First-principles data

Ti3Ru (Immm), (010) surface, 13.3 Å film by DFT (PBEsol) -> near-Fermi-level density of states (DOS, window half-width ≈ 0.2 eV) 1.277 states/eV per atom
Ba4SSe3 (R-3m), neutral Se vacancy (site 2 of 2), 32-atom cell, from the pure elements by HSE06 hybrid DFT (remark: doubtful: it includes the strain energy of another functional's geometry) -> ΔEf 5.04 eV
CoIr2Mo (#139), neutral antisite Co on the Mo sublattice, supercell size: 32 atoms by r2SCAN meta-GGA -> near-Fermi-level density of states (DOS, window half-width ≈ 0.4 eV) 0.685 states/eV per atom, spin polarization around the Fermi energy -13.08 %, total magnetization of the cell 16.76 Bohr magnetons, maximum atom-resolved spin moment 1.939 Bohr magnetons
delafossite CuAlO2 (R-3m), Ta substituting for Cu, 6.25% Ta by r2SCAN meta-GGA (remark: doubtful) -> maximum atom-resolved spin moment 0.586 Bohr magnetons
CoRuMgSi (#216) by HISS -> computed energy gap 0.00 eV
ordered Zr0.5Ti1.5CS (#156) by HSE06 hybrid DFT (remark: doubtful: it includes the strain energy of another functional's geometry) -> formation energy -1.43 eV/atom
ZnCdSiO4 (#8), neutral vacancy on the Cd sublattice (6-fold site), supercell size: 28 atoms by HSE06 hybrid DFT -> computed width of the largest electronic gap close to EF 2.893 eV, computed E_gap (HOMO-LUMO) 0.000 eV, maximum atom-resolved spin moment 0.340 Bohr magnetons
K4ICl3 (Pm-3m) by DFT-LDA -> static εr 6.2
SnGa2In(100) slab (#129), film 9.8 angstroms in thickness by TM -> work function φ 3.90 eV
Cu7Au3 (#12) by DFT (PBEsol) -> formation energy -0.04 eV/atom
ordered Mg0.375Zn0.5Cd0.125S0.25Se0.25Te0.5 (#1) by r2SCAN meta-GGA -> me* 0.16 m_e
K2P3 (Fmmm), As substituting for P (8-fold site), 8.33% As by OFR2 (remark: doubtful) -> computed width of the largest electronic gap close to EF 0.833 eV
C-type lanthanum(III) oxide, K dopant on a La site (site 1 of 2), substitution level 1/16 by DFT (PBEsol) (remark: doubtful: the moment doesn't fit the electron count, so bands are partly filled on this k-mesh) -> total magnetization of the cell 1.548 Bohr magnetons, maximum atom-resolved spin moment 0.104 Bohr magnetons
CaMg3Zn (P21/m) by MACE-MPA-0 (machine-learned potential) -> formation energy -0.12 eV/atom
Al3As2Sb (#186) by HLE16 -> computed lowest direct bandgap 1.015 eV
AgInSn3 (C2/m), (110) surface, 12.7 Å film by r²SCAN+SOC -> work function φ 4.21 eV
ordered CdS0.6Se0.4 (#44) by r2SCAN meta-GGA -> atomic volume 26.7 A^3/atom
Sc8GeAs5 (#82), Lu dopant on a Sc site (site 2 of 2), substitution level 1/16 by r2SCAN meta-GGA -> energy of substitution 0.14 eV
GaCoV3Se8 (#160), neutral vacancy on the Se sublattice (next to 1 Ga and 3 V), 26-site supercell, all Δμ = 0 relative to the elemental phases by DFT (PBEsol) -> ΔEf 2.34 eV
ZnHgMgS3 (#5), Au dopant on a Hg site, substitution level 1/5 by MN15 -> computed E_gap (HOMO-LUMO) 2.380 eV, total magnetization of the cell 1 Bohr magnetons, maximum atom-resolved spin moment 0.327 Bohr magnetons
SnTeS4, neutral Sn vacancy in a sheet, 36-atom cell by HSE06 hybrid DFT -> computed width of the largest electronic gap close to EF 0.819 eV
CoC4N2H8O4 (#12), neutral vacancy on the C sublattice (3-fold site), supercell size: 38 atoms by optB86b-vdW+U -> total magnetization of the cell 6 Bohr magnetons, maximum atom-resolved spin moment 2.716 Bohr magnetons
CuYMgP2(11-20) slab (#156), film 16.0 angstroms in thickness by DFT (PBEsol) -> E_vac − E_VBM 3.82 eV
FeMnCaC2 (#43) by DFT (PBEsol) -> formation energy -0.23 eV/atom